First-principles data

crystal, symmetry, method, result
magnetoplumbite-type lead hexaaluminate, -, r2SCAN shifted to the HSE06 gap+SOC, index of refraction at 589 nm for light polarized perpendicular to the c-axis 1.86; refractive index nc at 589 nm 1.83
Y2HfFe9, "R-3m, No. 166", r²SCAN, enthalpy of formation 0.0 eV per atom
C8H6Br2O4, "P2_1/c, No. 14", r2SCAN+rVV10, electron density-of-states effective mass 8.8 mₑ; Nc at 300 K 6.5e+20 cm^-3; E_CB2 − E_CB1 0.00 eV; hole effective mass mh* 3.7 mₑ; valence-band density-of-states effective mass 3.5 mₑ; Nv at 300 K 1.7e+20 cm^-3
Ta3Te4S2, P3m1, r2SCAN+rVV10, S 3p orbital occupancy per atom 4.5; centroid of the occupied S 3p PDOS (EF = 0) -3.49 eV